Computed values

Calculations on C₁₈H₂₆CuN₄O₈S₂ [P1̄, No. 2] with r2SCAN+rVV10 shifted to the HSE06 gap yield a n∞ of 1.71, an ion-clamped dielectric constant of 2.93, an index of refraction at 589 nm of 1.75, a long-wavelength birefringence of 0.262, a birefringence at 589 nm of 0.301 and an Abbe number of 23.